Calculated properties

We ran ωB97X-D3(BJ) on the reactant complex of the gas-phase protolysis Sc(Me-amd)Cp2 + HCl → Sc(Me-amd)CpCl + CpH (singlet; Me-amd: N,N'-dimethylacetamidinate) and found that its Sc–C distance (bond broken in the reaction) is 2.45 Å, its bond order (Mayer) of the Sc–C bond broken on going from reactants to products is 1.87, its H–Cl distance (bond broken in the reaction) is 1.36 Å, its bond order (Mayer) of the H–Cl bond broken on going from reactants to products is 0.83, its r_Sc–Cl (bond formed during the reaction) is 4.43 Å and its MBO of the Sc–Cl bond that forms in the reaction is 0.03.